First-principles data

With PET-OMat-S (machine-learned potential), we obtain for Zr4MoGe3 in I4/mcm a shear modulus (Hill average) of 55.85 GPa, a Young's modulus (Hill average) of 147.2 GPa, an elastic constant C11 of 242.3 GPa, an elastic constant C12 of 103.1 GPa, an elastic constant C13 of 66.32 GPa and an elastic constant C33 of 254.1 GPa.
With HSE06, we obtain for Br replacing S (BrS) in Y<sub>4</sub>PSe<sub>2</sub>S in P2/m (1 in 4) a substitution energy of 2.49 eV.
With B1WC, we obtain for neutral H in an interstitial position (H<sub>i</sub>) in ScGe<sub>2</sub>TaO<sub>8</sub> in I-4m2 (24-atom cell) a calculated widest gap near the Fermi level of 4.040 eV, a calculated gap between filled and empty levels of 0.748 eV and a net spin moment of the cell of 0.998 μB.
Calculations on InNiSb in F-43m with LDA yield a volume of 19.4 Å³/atom.
Calculations on the Au<sub>7</sub>Ag<sub>6</sub>(10-11) surface in R-3m (13.9 Å film) with EAM (force field) yield a surface energy of 0.90 J/m2.
With r2SCAN+D3(BJ), we obtain for the LaRhIn(10-10) surface in P-62m (6.5 Å film) a density of states within about 0.2 eV of the Fermi level of 0.637 states/eV per atom.
With PET-OMat-S (machine-learned potential), we obtain for the (110) surface of PuRu in Pm-3m (11.7 Å film) a surface energy of 1.00 J/m2.
Calculations on Cd replacing Pt (CdPt) (site 1 of 2) in Ni3Ti-type TiPt<sub>3</sub> (1 in 24) with MS0 yield a density of states within about 0.4 eV of the Fermi level of 0.522 states/eV per atom.
With PBEsol, we obtain for the (11-20) surface of Fe3Ni5 in R3m (6.2 Å film) a density of states within about 0.2 eV of the Fermi level of 1.250 states/eV per atom, a spin polarisation near the Fermi level of -72.04 % and a largest spin moment on one atom of 2.970 μB.
Calculations on Pd substituting for Ir (site 1 of 3) in Sr2MgIr4Sb3 in C222 (1 in 12) with r2SCAN yield a density of states within about 0.4 eV of the Fermi level of 0.513 states/eV per atom.
With HSE06, we obtain for Pb replacing Sc (PbSc) (site 1 of 2) in scandium(III) selenide in C2/c (1 in 12) (remark: doubtful: it includes the strain energy of another functional's geometry) a substitution energy of 5.09 eV.
Calculations on Sn<sub>2</sub>GeSi in P-6m2 with WC yield a density of states within about 0.4 eV of the Fermi level of 0.068 states/eV per atom.
Calculations on Sb replacing Te (SbTe) (site 3 of 3) in Pt<sub>5</sub>Se<sub>7</sub>Te<sub>3</sub> in P1 (1 in 6) with r2SCAN+D3(BJ) yield a substitution energy of -0.07 eV.
With PBEsol, we obtain for K replacing La (KLa) (next to 3 As, 2 Bi and 1 Te) in La<sub>6</sub>BiAs<sub>3</sub>Te<sub>2</sub> in P-1 (1 in 18) a density of states within about 0.4 eV of the Fermi level of 0.318 states/eV per atom.
With SCAN+rVV10, we obtain for SrMgSn in Pnma (remark: doubtful: it includes the strain energy of another functional's geometry) an energy of formation of -0.66 eV/atom.
With PBEsol, we obtain for the Ti<sub>4</sub>CO<sub>5</sub>(100) surface in C2/m (6.1 Å film) a calculated band gap of 0.00 eV.
Calculations on Sr replacing Y (SrY) (18-fold site) in Y<sub>2</sub>Pd<sub>5</sub>Cu<sub>5</sub> in Pmmm (1 in 4) with PET-MAD-S 1.6 (machine-learned potential) yield a substitution energy of 0.86 eV.
With PET-MAD-S 1.6 (machine-learned potential), we obtain for a neutral vacancy on the Mo sublattice (VMo) (next to 5 Ge and 5 Si) in Mo<sub>3</sub>Ge<sub>4</sub>Si<sub>2</sub> in C2/m (27-atom cell, from the pure elements) a defect formation energy of 3.41 eV.
With optB88-vdW, we obtain for a neutral Hf vacancy (site 3 of 3) in Hf3Ti2C2N3 in Imm2 (50-atom cell) a density of states within about 0.4 eV of the Fermi level of 0.243 states/eV per atom.
Calculations on P replacing B (PB) in Mg<sub>2</sub>Ir<sub>5</sub>B<sub>2</sub>Ge in P4/mbm (1 in 8) with PBEsol yield a density of states within about 0.4 eV of the Fermi level of 0.229 states/eV per atom.
With r2SCAN+D3(BJ)-ATM, we obtain for the (110) surface of Ti2Rh in I4/mmm (8.6 Å film) a density of states within about 0.2 eV of the Fermi level of 1.068 states/eV per atom.
Calculations on a neutral As vacancy (next to 4 Ga) in In3Ga2As2Sb3 in Imm2 (30-atom cell, from the pure elements) with OFR2 (remark: doubtful: it includes the strain energy of another functional's geometry) yield a defect formation energy of 2.63 eV.
Calculations on a neutral vacancy on the Mg sublattice (VMg) (site 2 of 2) in Mg<sub>2</sub>Au in Pnma (24-atom cell, Mg-rich) with MACE-MPA-0 (machine-learned potential) yield a defect formation energy of 1.04 eV.
Calculations on YRhSb in F-43m with vdW-DF2 yield a density of states within about 0.4 eV of the Fermi level of 0.952 states/eV per atom.
With r2SCAN+rVV10, we obtain for PbCdSnS<sub>3</sub> in P3m1 a volume of 23.4 Å³/atom.
Calculations on a neutral Nb-on-Rh antisite (site 1 of 4) in Nb3Rh7 in P-1 (30-atom cell) with LDA yield a density of states within about 0.4 eV of the Fermi level of 0.739 states/eV per atom.
Calculations on ZnSnSb2 in I-42d with rMS-RPBEl yield a calculated gap between filled and empty levels of 0.000 eV.
Calculations on Sc3Al2As3Se3 in Pmm2 with PET-OMat-S (machine-learned potential) yield an energy of formation of -0.91 eV/atom.
With OFR2, we obtain for Ir<sub>4</sub>AlIn<sub>2</sub>Sn<sub>3</sub> in P2/m a calculated band gap of 0.00 eV.
With PBEsol, we obtain for the Zr<sub>4</sub>AuIn<sub>3</sub>(110) surface in P4/mmm (11.0 Å film) a density of states within about 0.2 eV of the Fermi level of 0.930 states/eV per atom.
With HISS+SOC, we obtain for a (010) film of Nb5Ni (about 13 Å thick ({110} on the underlying cubic axes), with Ti for the outermost Nb) a calculated band gap of 0.00 eV.
With r2SCAN+rVV10, we obtain for Co substituting for Ir in La2Ir2Ni in C2/m (1 in 12) (remark: doubtful: it includes the strain energy of another functional's geometry) a substitution energy of 1.57 eV.